{"formula": "Br4 C1 Ce4 I1", "sg": "C2/m", "xc": "HSE", "max. abs. magnetic moment per Ce atom (within atomic spheres) [μB]": 1.07}